Calculated properties

At the r²SCAN level, NiCo3GeSi3 (Pm) (remark: doubtful: it includes the strain energy of another functional's geometry) shows a mixing enthalpy with respect to Pm Ni4GeSi3 and Pm Co4GeSi3 of 1.882 meV per atom.